First-principles data

We ran HSE06 on a neutral vacant indium site (Va_In) in tetragonal HfPd6In (space group P4/mmm, no. 123) (supercell of 32 atoms) and found that its mean density of states in a window of roughly ±0.4 eV centred on EF is 0.377 states/eV per atom. We ran HSE06 on monoclinic La5NO2SeS3 (space group Cm, no. 8) (remark: doubtful: it includes the strain energy of another functional's geometry) and found that its mixing energy relative to La5NO2S4 and La5NO2Se4 in the C2/m structure is 6.472 meV atom⁻¹. When a neutral vacant magnesium site (Va_Mg) in antifluorite Mg2Si (48-atom simulation cell, Si-rich chemical potentials) is calculated with PBEsol (remark: doubtful), the formation energy is 1.57 eV. When MgZrRh (space group P4/nmm) is calculated with LDA (remark: doubtful: it includes the strain energy of another functional's geometry), the E_f is -0.53 eV atom⁻¹. We ran PBEsol on monoclinic Au5Cu2 (space group C2/c, no. 15) and found that its bulk modulus is 169 GPa. When substitutional nitrogen on the sulfur site (N_S) in rhombohedral Hf2CS (space group R3m, no. 160) (25% N doping) is calculated with HSEsol, the mean density of states in a window of roughly ±0.4 eV centred on EF is 0.180 states/eV per atom. When a sheet of monoclinic Sb2SSeI2 (space group Pm, no. 6) (3 layers thick) is calculated with TASK (remark: doubtful), the VBM depth below vacuum is 5.61 eV. We ran TASK on monoclinic Ca4MnHgO6 (space group C2/m, no. 12) (remark: doubtful) and found that its direction-averaged hole mass mh (harmonic mean) is 3.017 m0.